{"compound": "In8As2Se9", "space_group": "P3", "method": "r2SCAN+rVV10", "shear modulus [GPa]": 13, "Young's modulus E [GPa]": 32}
{"compound": "CeHf2O6", "space_group": "C2/m", "system": "temperature: 300", "method": "Boltzmann equation in PET-OMat, on a structure that the potential relaxed and DFT didn't", "relative coherence contribution to the lattice thermal conductivity at 300 K (BTE, machine-learned potential) [%]": 7.15, "4-phonon scattering normalised by total scattering for heat-transporting modes at 300 K (phonon Boltzmann equation, MLFF) [%]": 7.0, "phonon mean free path at 50% cumulative lattice thermal conductivity at 300 K (BTE, machine-learning potential) [nm]": 23.6, "aa component of the lattice thermal conductivity tensor at 300 K (phonon Boltzmann equation, ML interatomic potential) [W/(m·K)]": 4.61, "κL along b at 300 K (BTE, MLIP) [W/(m·K)]": 6.58, "lattice thermal conductivity along the c axis at 300 K (BTE, MLIP) [W/(m·K)]": 4.75}
{"compound": "DyMg₂Rh₃", "space_group": "I4/mmm, No. 139", "method": "r²SCAN", "volume [Å^3/atom]": 16}
{"compound": "W4Al3B4", "space_group": "Immm", "method": "r2SCAN+rVV10", "shear modulus [GPa]": 134, "Young's modulus E [GPa]": 340}